[GGA-PBEsol] Nb, at 20 GPa (remark: doubtful): electron-phonon coupling constant λ = 1.260, electrons' mean free path at 300 K = 3.437 nm; vs experimental value: Nb (Im-3m) at ambient pressure: electron–phonon coupling constant = 0.96 (by McMillan's formula, from Tc with mu* = 0.13)
[GGA-PBEsol] LaH [P63/mmc] (remark: doubtful): electron-phonon coupling constant λ = 0.560
[GGA-PBEsol] B1 CZr, shear strain of +1.12% between the [110] and [001] directions: electron-phonon coupling constant λ = 0.173, electrons' mean free path at 300 K = 22.01 nm
[GGA-PBEsol] tantalum boride TaB [Cmcm, No. 63]: electron-phonon coupling constant λ = 0.239, electrons' mean free path at 300 K = 18.00 nm
[r²SCAN] fcc Ca [Fm-3m, No. 225]: electron-phonon coupling constant λ = 0.125, electrons' mean free path at 300 K = 24.51 nm
[GGA-PBEsol] barium germanide BaGe [Cmcm, No. 63] (remark: doubtful): electron-phonon coupling constant λ = 0.221, electrons' mean free path at 300 K = 8.225 nm
[GGA-PBEsol] TaTiMo2 intermetallic [Fm-3m, No. 225]: electron-phonon coupling constant λ = 0.694, electrons' mean free path at 300 K = 4.847 nm
[GGA-PBEsol] CsCl-type LiAg [Pm-3m]: electron-phonon coupling constant λ = 0.396, electrons' mean free path at 300 K = 14.29 nm